Calculated properties

| Compound | System | Method | Remark | Result |
|---|---|---|---|---|
| Si–N bond cleavage by aqueous OH⁻ in the silicon nitride cluster model Si(NH$_{2}$)$_{2}$(OH)-NHSiH$_{3}$ | 3 further explicit waters, etchant at 1 mol/L, associative path | ωB97M-V/C-PCM//B3LYP-D4 | this method missed its lab check; the change with temperature is unreliable; ωB97M-V's Si-N barriers are far below those from measured etch rates | log10 of the Eyring rate constant per bond (s⁻¹) at 80 °C and 1 M etchant 2.0 |
| the aqueous cleavage of the Ta-O bond of TaO(OH)2-OTaO(OH)2 (a cluster model of Ta2O5) by HF | 3 further explicit waters, etchant at 1 mol/L, a path on which the metal first binds the new group | PBE0-D3(BJ)/SMD//B3LYP-D4 | this method missed its lab check; the change with temperature is unreliable; the metal has fewer neighbors than in many solids, so may react far more easily than its film; the metal may hold too few waters; ωB97M-V's barriers on metals are below measured ones; forms with a further bridge, which can be much lower, were left out | log10 of the Eyring rate constant per bond (s⁻¹) at 80 °C and 1 M etchant 0.5 |
| aqueous Ga-Sb scission with HBr as the etching species (GaCl$_{2}$(H$_{2}$O)-SbH$_{2}$ cluster for GaSb) | 3 further explicit waters, etchant at 1 mol/L, its parts already together, a path on which the metal first binds the new group | ωB97M-V/C-PCM//B3LYP-D4 | this method missed its lab check; the change with temperature is unreliable; the metal has fewer neighbors than in many solids, so may react far more easily than its film; the metal may hold too few waters; ωB97M-V's barriers on metals are below measured ones | per-bond log10 TST rate (rate in s⁻¹) for 1 M preassociated etchant at T = 80 °C 0.2 |
| the aqueous cleavage of the Si-Si bond of SiH3-SiH3 (a cluster model of silicon) by water (helped by HF) | 3 further explicit waters, etchant at 1 mol/L, direct path with no adduct | PBE0-D3(BJ)/SMD//B3LYP-D4 | this method missed its lab check; the change with temperature is unreliable | log10 of the Eyring rate constant per bond (s⁻¹) at 80 °C and 1 M etchant -8.8 |
| Si nitride Si-N bond cleavage by HF + H$_{3}$O⁺ (Si(NHSiH$_{3}$)(NH$_{2}$)$_{2}$-NH$_{2}$ cluster, water as solvent) | 3 further explicit waters, etchant at 1 mol/L, its parts already together, associative path | r2SCAN-D4/SMD//B3LYP-D4 | this method missed its lab check; the change with temperature is unreliable; ωB97M-V's Si-N barriers are far below those from measured etch rates | per-bond log10 TST rate (rate in s⁻¹) for 1 M preassociated etchant at T = 80 °C 8.0 |
| aqueous cleavage of the Si-F bond of Si(OH)3-F by water (helped by F⁻) | 3 further explicit waters, etchant at 1 mol/L, associative path | PBE0-D3(BJ)/SMD//B3LYP-D4 | this method missed its lab check; the change with temperature is unreliable | log10 of the Eyring rate constant per bond (s⁻¹) at 80 °C and 1 M etchant 3.1 |
| acidic In–Sb hydrolysis (cluster: In(OH)$_{2}$(H$_{2}$O)-SbH$_{2}$, model for: InSb, etchant: aq. H$_{3}$O⁺) | 3 further explicit waters, etchant at 1 mol/L, hydrolysis | LC-ωPBE-D3(BJ)/SMD//B3LYP-D4 | this method missed its lab check; the change with temperature is unreliable; the metal has fewer neighbors than in many solids, so may react far more easily than its film; the metal may hold too few waters; ωB97M-V's barriers on metals are below measured ones | log10 of the Eyring rate constant per bond (s⁻¹) at 80 °C and 1 M etchant -2.6; log10 of the Eyring rate constant per bond (s⁻¹) at 160 °C and 1 M etchant 0.0 |
| aqueous-phase HF attack on a GeH(GeH$_{3}$)$_{2}$–H cluster representing germanium with cleavage of the Ge–H bond | 3 further explicit waters, etchant at 1 mol/L, direct path with no adduct | r2SCAN-D4/SMD//B3LYP-D4 | this method missed its lab check; the change with temperature is unreliable; ωB97M-V's barriers for Ge and SiGe are far above those from measured etch rates | log10 of the Eyring rate constant per bond (s⁻¹) at 80 °C and 1 M etchant -7.6 |
| oxidation of the Si-Si bond in the silicon cluster model SiH$_{2}$(SiH$_{3}$)-SiH$_{3}$ by Br$_{2}$ in aqueous solution | 3 further explicit waters, etchant at 1 mol/L, one-step oxidation | r2SCAN-D4/SMD//B3LYP-D4 | this method missed its lab check; the change with temperature is unreliable; a lower path may exist | log10 of the Eyring rate constant per bond (s⁻¹) at 80 °C and 1 M etchant 3.9 |
| Ge–H bond rupture by F⁻(aq) in the Ge model cluster GeH(GeH$_{3}$)$_{2}$–H | 4 further explicit waters, etchant at 1 mol/L, direct path with no adduct | LC-ωPBE-D3(BJ)/SMD//B3LYP-D4 | this method missed its lab check; the change with temperature is unreliable; ωB97M-V's barriers for Ge and SiGe are far above those from measured etch rates | log10 of the Eyring rate constant per bond (s⁻¹) at 80 °C and 1 M etchant -14.5 |
| Si-H bond cleavage in Si(GeH$_{3}$)$_{2}$(OH)-H (SiGe cluster model) by aqueous HF | 3 further explicit waters, etchant at 1 mol/L, associative path | PBE0-D3(BJ)/SMD//B3LYP-D4 | this method missed its lab check; the change with temperature is unreliable | log10 of the Eyring rate constant per bond (s⁻¹) at 80 °C and 1 M etchant 2.1 |
| aqueous wet-etch step in which water breaks the Si-Cl bond of the post-halogen-etch silicon model cluster Si(SiH$_{3}$)$_{3}$-Cl | 3 further explicit waters, in pure water, associative path | ωB97M-V/C-PCM//B3LYP-D4 | this method missed its lab check; the change with temperature is unreliable | log10 k (Eyring, per bond, k in s⁻¹, 80 °C, pure water) 7.3; log10 k (Eyring, per bond, k in s⁻¹, 160 °C, pure water) 6.9 |
| cleavage by aqueous HF of the Nb–N bond in a NbO(OH)2-NHNbO(OH)2 cluster modeling the oxidized surface of niobium nitride | plus 3 explicit H2O, etchant conc. 1 M, route beginning with attachment of the incoming group to the metal | r2SCAN-D4/SMD//B3LYP-D4 | this method missed its lab check; the change with temperature is unreliable; the metal has fewer neighbors than in many solids, so may react far more easily than its film; the metal may hold too few waters; ωB97M-V's barriers on metals are below measured ones; forms with a further bridge, which can be much lower, were left out | log10 of the Eyring rate constant per bond (s⁻¹) at 80 °C and 1 M etchant 7.6 |
| the aqueous oxidation of the Ge-H bond of GeF3-H by peracetic acid | 3 further explicit waters, etchant at 1 mol/L, multistep oxidation | PBE0-D3(BJ)/SMD//B3LYP-D4 | this method missed its lab check; the change with temperature is unreliable; ωB97M-V's barriers for Ge and SiGe are far above those from measured etch rates | log10 of the Eyring rate constant per bond (s⁻¹) at 80 °C and 1 M etchant -2.3 |
| aqueous-phase scission of the germanium–silicon bond in GeHF$_{2}$-SiH$_{3}$ (a molecular model for SiGe) by the F⁻ ion | 3 further explicit waters, etchant at 1 mol/L, associative path | PBE0-D3(BJ)/SMD//B3LYP-D4 | this method missed its lab check; the change with temperature is unreliable; B3LYP-D4 and ωB97M-V disagree, so the saddle may be misplaced; ωB97M-V's barriers for Ge and SiGe are far above those from measured etch rates | log10 of the Eyring rate constant per bond (s⁻¹) at 80 °C and 1 M etchant -10.7 |
| aqueous cleavage of the Ti-N bond of Ti(NH2)3-NHTi(NH2)3 (a cluster model of a nitrogen-rich nitride of Ti) by acid hydrolysis with H3O⁺ | 3 further explicit waters, etchant at 1 mol/L, hydrolysis | LC-ωPBE-D3(BJ)/SMD//B3LYP-D4 | this method missed its lab check; the change with temperature is unreliable; the metal has fewer neighbors than in many solids, so may react far more easily than its film; the metal may hold too few waters; ωB97M-V's barriers on metals are below measured ones; forms with a further bridge, which can be much lower, were left out | log10 of the Eyring rate constant per bond (s⁻¹) at 80 °C and 1 M etchant 5.4; log10 of the Eyring rate constant per bond (s⁻¹) at 160 °C and 1 M etchant 6.8 |
| the aqueous cleavage of the In-O bond of In(OH)2(H2O)-OSn(OH)3 (a cluster model of an oxide of In, Ga, Zn or Sn, such as IGZO or ITO) by H2O2 (keeping its O-O bond) | 3 further explicit waters, etchant at 1 mol/L, a path on which the metal first binds the new group | PBE0-D3(BJ)/SMD//B3LYP-D4 | this method missed its lab check; the change with temperature is unreliable; the metal has fewer neighbors than in many solids, so may react far more easily than its film; the metal may hold too few waters; ωB97M-V's barriers on metals are below measured ones; forms with a further bridge, which can be much lower, were left out | log10 of the Eyring rate constant per bond (s⁻¹) at 80 °C and 1 M etchant 7.5 |
| Y–O bond-breaking reaction between HF$_{2}$⁻ and Y(OH)$_{2}$(H$_{2}$O)-OSi(OH)$_{3}$ (yttrium silicate in the cluster approximation) under aqueous conditions | 3 further explicit waters, etchant at 1 mol/L, a path on which the metal first binds the new group | r2SCAN-D4/SMD//B3LYP-D4 | this method missed its lab check; the change with temperature is unreliable; the metal has fewer neighbors than in many solids, so may react far more easily than its film; the metal may hold too few waters; ωB97M-V's barriers on metals are below measured ones; forms with a further bridge, which can be much lower, were left out | log10 of the Eyring rate constant per bond (s⁻¹) at 80 °C and 1 M etchant 6.8 |
| aqueous cleavage of the Si-C bond of Si(OH)3-CH2Cl (a cluster model of a low-k film, as made or after a plasma) by HF2⁻ | 3 further explicit waters, etchant at 1 mol/L, associative path | PBE0-D3(BJ)/SMD//B3LYP-D4 | this method missed its lab check; the change with temperature is unreliable | log10 of the Eyring rate constant per bond (s⁻¹) at 80 °C and 1 M etchant -7.9 |
| aqueous hydrolysis of the Si-N bond of Si(OSiH$_{3}$)$_{3}$-NHSiH$_{3}$ (SiON cluster model) assisted by H$_{3}$PO$_{4}$ | 3 further explicit waters, etchant at 1 mol/L, associative path | LC-ωPBE-D3(BJ)/SMD//B3LYP-D4 | this method missed its lab check; the change with temperature is unreliable; ωB97M-V's Si-N barriers are far below those from measured etch rates | log10 of the Eyring rate constant per bond (s⁻¹) at 80 °C and 1 M etchant 2.4; log10 of the Eyring rate constant per bond (s⁻¹) at 160 °C and 1 M etchant 2.4 |
| Si–N bond-breaking reaction between NH$_{3}$ and Si(NHSiH$_{3}$)$_{2}$(OH)-NHSiH$_{3}$ (silicon nitride in the cluster approximation) under aqueous conditions | 3 further explicit waters, etchant at 1 mol/L, associative path | PBE0-D3(BJ)/SMD//B3LYP-D4 | this method missed its lab check; the change with temperature is unreliable; ωB97M-V's Si-N barriers are far below those from measured etch rates | log10 of the Eyring rate constant per bond (s⁻¹) at 80 °C and 1 M etchant -2.2 |
| H$_{3}$O⁺-assisted hydrolytic B–F bond scission in aqueous [B(OH)F$_{2}$–F]⁻ | 3 further explicit waters, etchant at 1 mol/L, dissociative path | PBE0-D3(BJ)/SMD//B3LYP-D4 | this method missed its lab check; the change with temperature is unreliable; rough, as its top isn't a saddle | log10 of the Eyring rate constant per bond (s⁻¹) at 80 °C and 1 M etchant 1.0; log10 of the Eyring rate constant per bond (s⁻¹) at 160 °C and 1 M etchant 1.6 |
| solution-phase Si–Br scission by HF (halogen-etched silicon model cluster SiH$_{2}$(SiH$_{3}$)–Br, water as solvent) | 3 further explicit waters, etchant at 1 mol/L, associative path | ωB97M-V/C-PCM//B3LYP-D4 | this method missed its lab check; the change with temperature is unreliable; rough, as its top isn't a saddle | log10 of the Eyring rate constant per bond (s⁻¹) at 80 °C and 1 M etchant 6.6 |
| splitting of the Ge–H bond in GeH(GeH$_{3}$)$_{2}$–H (a cluster mimicking Ge) by molecular water under aqueous conditions | no further explicit waters, etchant at 1 mol/L, direct path with no adduct | DLPNO-CCSD(T)/CBS//B3LYP-D4 plus ωB97M-V/SMD solvation | this method missed its lab check; the change with temperature is unreliable; ωB97M-V's barriers for Ge and SiGe are far above those from measured etch rates | log10 k (Eyring, per bond, k in s⁻¹, 80 °C, pure water) -21.9; log10 k (Eyring, per bond, k in s⁻¹, 160 °C, pure water) -16.2 |